Computed values

monoclinic N<sub>2</sub>OZr<sub>2</sub> (C2/m) / r2SCAN / atomic volume 12.2 Å³/atom
trigonal BiCo<sub>2</sub>O<sub>6</sub> (P-31m) / PBEsol / atomic volume 10.7 Å³/atom